Calculated properties

Formula & Space group & Case & Functional & Mean electron mass [m_e] \\
\hline
MoVTaO$_8$ & Cm & uniaxial [001] strain of -2% & DFT (r2SCAN) & 1.17 \\
Cd$_4$Mg$_2$S$_3$Se$_3$ & P3m1 & external pressure of 8 GPa & DFT (r2SCAN) & 0.19 \\